At the DFT-HSE06 level, As on N's site next to Mg on Ga's site in wurtzite GaN in P63mc (charge 0, spin 1/2, about C3v symmetry, nucleus: Ga with 3 N at 1.92 to 1.94 Å and 1 As at 2.29 Å, 2.29 Å from the atom with the most spin, mean of 3 alike) (remark: the isotropic part lacks core polarization) shows a gallium-69 hyperfine parameter along the principal axis of weakest coupling of -28.2 MHz, a middle principal value of A(⁶⁹Ga) by magnitude of -42.5 MHz and a largest-magnitude principal value of the ⁶⁹Ga hyperfine tensor of -43.3 MHz. At the DFT-HSE06 level, Te on As's site next to a vacancy of Ga in zinc-blende GaAs in F-43m (charge -1, spin 1/2, about Cs symmetry, nucleus: Ga with 4 As at 2.45 to 2.47 Å, 2.45 Å from the atom with the most spin) (remark: sensitive to the k-mesh; the isotropic part lacks core polarization) shows a gallium-69 hyperfine parameter along the principal axis of weakest coupling of -41.9 MHz, a middle principal value of A(⁶⁹Ga) by magnitude of -49.2 MHz and a largest-magnitude principal value of the ⁶⁹Ga hyperfine tensor of -52.6 MHz.